| compound | space group | system | functional | remark | result |
|---|---|---|---|---|---|
| L21 AlZrCo2 | - | (221) surface plane | DFT (r2SCAN) | - | work function 3.58 eV |
| hexagonal TiCs2Ge3O9 | P6_3/m, #176 | - | DD-r2SCANH with spin-orbit coupling | - | Eg^dir − Eg (DD-r2SCANH) 0.07 eV |
| Al4SnO7 | C2/c | - | r2SCAN+rVV10 | - | density 3.62 g/cm³; energy above the lowest-energy combination of other phases 153 meV atom⁻¹; crystal binding energy relative to isolated atoms 6.10 eV per atom |
| Y3MgO | Pm-3m | - | r2SCAN+rVV10 | - | E_f -1.34 eV per atom |
| beta-Ga2O3 | - | Zr-for-Ga substitution | a hydrogen-like model (on r2SCAN's band mass) | a hydrogen-like estimate | HSE06 donor charge transition level below the conduction band minimum 0.03 eV; HSE06 ionization energy of the deepest defect level, measured from the nearer band edge 0.03 eV |
| orthorhombic Y5Si4 | Pnma, #62 | - | DFT (r2SCAN) | - | volume 23.4 Å³/atom |
| triclinic MnAu3Br6O18 | P-1, #2 | - | DFT (r2SCAN) | - | calculated E_gap 0.55 eV |
| Au8Zn2Sb | R-3c | - | DFT (r2SCAN) | - | volume 17.8 Å³/atom |